Compound & Case & Functional & Remark & Initial-state part of the O 1s shift (relative to O bonded to H and C in gaseous iPrOH) [eV] \\
\hline
hydroxylated (0001) surface of hexagonal La2O3 with 10.0 OH groups per nm² & O atom (bonded to H and C, and to La of the surface; accepting 2 H bonds from O, donating an H bond to O) of intact adsorbed iPrOH, 0.83 nm⁻² coverage & r2SCAN ΔSCF on r2SCAN+rVV10 geometries & not checked against measurements; one of several forms of this termination; the surface is metastable, as it has a lower form & -0.71 \\